| Compound | Space group | Case | Method | ΔEf [eV] |
|---|---|---|---|---|
| TaMoN2 | P-3m1 | neutral Ta vacancy, 36-atom cell, from the pure elements | LDA | 2.0 |